Simulation summary

Crystal; Symmetry; System; Theory; Remark; Result
bixbyite yttrium oxide; -; nitrogen–vacancy complex (N_O–V_O), charge 0, spin 1/2, about C1 symmetry, nucleus: O with 4 Y at 2.18 to 2.35 Å, 6.21 Å from the atom with the most spin; PBEsol on HSE06 geometries; -; "isotropic ¹⁷O hyperfine coupling a -10.4 MHz; axial ¹⁷O hyperfine coupling b (A∥ = a + 2b) -1.39 MHz; quadrupole coupling eQVzz/h of ¹⁷O -0.77 MHz; net spin on the atom (in its Voronoi cell) 0.011 electrons"
alpha-quartz SiO2; P3221; Ge on Si's site next to Sn on Si's site, charge -1, spin 1/2, about C1 symmetry, nucleus: O with 1 Ge at 1.71 Å and 1 Sn at 2.08 Å, 2.08 Å from the atom with the most spin; r²SCAN on HSE06 geometries; "a lower, rearranged state exists; in a test radical the isotropic part was over 25% off the all-electron value"; "isotropic ¹⁷O hyperfine coupling a -126 MHz; axial ¹⁷O hyperfine coupling b (A∥ = a + 2b) -39.1 MHz"
monoclinic gallium oxide; -; aluminum–iron complex (Al_Ga–Fe_Ga), charge 0, spin 5/2, on the Ga site with 6 O at a mean 2.00 Å and the Ga site with 6 O at a mean 2.00 Å, about C1 symmetry, nucleus: O with 1 Ga at 1.84 Å, 1 Al at 1.89 Å and 1 Fe at 1.96 Å, 1.96 Å from the atom with the most spin; DD-PBE0 on HSE06 geometries; -; "isotropic ¹⁷O hyperfine coupling a -12.9 MHz; axial ¹⁷O hyperfine coupling b (A∥ = a + 2b) -2.61 MHz; quadrupole coupling eQVzz/h of ¹⁷O 3.96 MHz; net spin on the atom (in its Voronoi cell) 0.137 electrons"
monoclinic ZrO2; P21/c; Te on O's site, charge -1, spin 1/2, on the O site with 3 Zr at a mean 2.09 Å, about C1 symmetry, nucleus: O with 4 Zr at 2.14 to 2.28 Å, 2.25 Å from the atom with the most spin; DD-PBE0 on HSE06 geometries; -; "isotropic ¹⁷O hyperfine coupling a 2.01 MHz; axial ¹⁷O hyperfine coupling b (A∥ = a + 2b) -2.27 MHz; quadrupole coupling eQVzz/h of ¹⁷O -0.86 MHz; net spin on the atom (in its Voronoi cell) 0.027 electrons"
HfZrO4; Pc; La on Zr's site next to La on Zr's site, polar orthorhombic phase, Hf and Zr in alternate (001) planes, charge -1, spin 1/2, about C1 symmetry, nucleus: O with 1 O at 2.06 Å, 2 Hf at 2.17 to 2.36 Å and 2 Zr at 2.23 to 2.27 Å, 2.06 Å from the atom with the most spin; PBEsol on HSE06 geometries; this charge is never the stable one; "isotropic ¹⁷O hyperfine coupling a -53.1 MHz; axial ¹⁷O hyperfine coupling b (A∥ = a + 2b) -56.9 MHz; quadrupole coupling eQVzz/h of ¹⁷O -5.21 MHz; net spin on the atom (in its Voronoi cell) 0.360 electrons"
m-hafnium oxide; -; niobium–oxygen complex (Nb_Hf–O_i), charge -2, spin 1/2, about C1 symmetry, nucleus: O with 1 Nb at 2.03 Å, 3 Hf at 2.11 to 2.82 Å and 1 O at 2.31 Å, 2.03 Å from the atom with the most spin; DD-PBE0 on HSE06 geometries; -; "isotropic ¹⁷O hyperfine coupling a 0.91 MHz; axial ¹⁷O hyperfine coupling b (A∥ = a + 2b) -4.02 MHz; quadrupole coupling eQVzz/h of ¹⁷O -2.08 MHz; net spin on the atom (in its Voronoi cell) 0.023 electrons"
magnesium oxide (MgO); Fm-3m; fluorine–titanium complex (F_O–Ti_Mg), charge +1, spin 1, about C4v symmetry, nucleus: O with 5 Mg at 2.05 to 2.11 Å and 1 Ti at 2.16 Å, 2.16 Å from the atom with the most spin; PBEsol on HSE06 geometries; -; "isotropic ¹⁷O hyperfine coupling a 2.29 MHz; axial ¹⁷O hyperfine coupling b (A∥ = a + 2b) 2.16 MHz; quadrupole coupling eQVzz/h of ¹⁷O -0.68 MHz; net spin on the atom (in its Voronoi cell) 0.065 electrons"
rutile TiO2; P42/mnm; Os on Ti's site, charge +2, spin 1, about C2h symmetry, nucleus: O with 3 Ti at 1.90 to 1.97 Å, 5.44 Å from the atom with the most spin, mean of 2 alike; r²SCAN on HSE06 geometries; in a test radical the isotropic part was over 25% off the all-electron value; "isotropic ¹⁷O hyperfine coupling a -1.14 MHz; axial ¹⁷O hyperfine coupling b (A∥ = a + 2b) -0.09 MHz"
alpha-Al2O3; R-3c; C on Al's site next to Zn on Al's site, charge +1, spin 1/2, about C1 symmetry, nucleus: O with 2 Al at 1.83 to 1.91 Å and 1 Zn at 1.94 Å, with the most spin; PBEsol on HSE06 geometries; -; "isotropic ¹⁷O hyperfine coupling a -24.2 MHz; axial ¹⁷O hyperfine coupling b (A∥ = a + 2b) -84.2 MHz; quadrupole coupling eQVzz/h of ¹⁷O -8.54 MHz; net spin on the atom (in its Voronoi cell) 0.546 electrons"
rutile germanium dioxide; -; aluminum–silicon complex (Al_Ge–Si_Ge), charge 0, spin 1/2, about Cs symmetry, nucleus: O with 1 Si at 1.78 Å and 2 Ge at 1.89 to 1.95 Å, 2.54 Å from the atom with the most spin, mean of 2 alike; PBEsol on HSE06 geometries; -; "isotropic ¹⁷O hyperfine coupling a -1.78 MHz; axial ¹⁷O hyperfine coupling b (A∥ = a + 2b) -6.30 MHz; quadrupole coupling eQVzz/h of ¹⁷O 6.65 MHz; net spin on the atom (in its Voronoi cell) 0.037 electrons"
hexagonal lanthanum oxide; -; nickel substituting for lanthanum (Ni_La), charge +1, spin 2, about Cs symmetry, nucleus: O with 1 Ni at 1.86 Å and 3 La at 2.52 to 2.67 Å, 1.86 Å from the atom with the most spin, mean of 2 alike; DD-PBE0 on HSE06 geometries; a lower, rearranged state exists; "isotropic ¹⁷O hyperfine coupling a -12.9 MHz; axial ¹⁷O hyperfine coupling b (A∥ = a + 2b) 3.97 MHz; quadrupole coupling eQVzz/h of ¹⁷O -3.43 MHz; net spin on the atom (in its Voronoi cell) 0.280 electrons"
tetragonal rutile tin dioxide; -; gallium–niobium complex (Ga_Sn–Nb_Sn), charge +1, spin 1/2, about Cs symmetry, nucleus: O with 1 Ga at 1.96 Å and 2 Sn at 2.09 to 2.10 Å, 2.78 Å from the atom with the most spin, mean of 2 alike; DFT-HSE06; -; "isotropic ¹⁷O hyperfine coupling a -3.47 MHz; axial ¹⁷O hyperfine coupling b (A∥ = a + 2b) -4.87 MHz; quadrupole coupling eQVzz/h of ¹⁷O 6.76 MHz; field-gradient asymmetry η 0.23; net spin on the atom (in its Voronoi cell) 0.025 electrons; net s spin on the atom (in its PAW sphere) 0.001 electrons"
HfSiO4; I41/amd; La on Hf's site next to Y on Hf's site, charge 0, spin 1, about C1 symmetry, nucleus: O with 1 Si at 1.65 Å and 1 Hf at 2.09 Å, with the most spin; DFT-HSE06; the defect's images may have set the spin's place; "isotropic ¹⁷O hyperfine coupling a -27.8 MHz; axial ¹⁷O hyperfine coupling b (A∥ = a + 2b) -46.0 MHz; quadrupole coupling eQVzz/h of ¹⁷O -9.29 MHz; field-gradient asymmetry η 0.79; net spin on the atom (in its Voronoi cell) 0.561 electrons; net s spin on the atom (in its PAW sphere) 0.011 electrons"
wurtzite zinc oxide; -; copper–indium complex (Cu_Zn–In_Zn), charge +1, spin 1/2, about C1 symmetry, nucleus: O with 1 Cu at 1.93 Å and 3 Zn at 1.98 to 1.99 Å, 1.93 Å from the atom with the most spin; PBEsol on HSE06 geometries; -; "isotropic ¹⁷O hyperfine coupling a -32.5 MHz; axial ¹⁷O hyperfine coupling b (A∥ = a + 2b) -19.6 MHz; quadrupole coupling eQVzz/h of ¹⁷O -2.28 MHz; net spin on the atom (in its Voronoi cell) 0.120 electrons"
ZrSiO4; I41/amd; vacancy of O next to a vacancy of Si, charge -1, spin 1/2, about C1 symmetry, nucleus: O with 2 Zr at 1.92 to 2.00 Å, 2.6 Å from the atom with the most spin; DFT-HSE06; this charge is never the stable one; "isotropic ¹⁷O hyperfine coupling a -9.25 MHz; axial ¹⁷O hyperfine coupling b (A∥ = a + 2b) -3.69 MHz; quadrupole coupling eQVzz/h of ¹⁷O 1.71 MHz; field-gradient asymmetry η 0.15; net spin on the atom (in its Voronoi cell) 0.018 electrons; net s spin on the atom (in its PAW sphere) 0.001 electrons"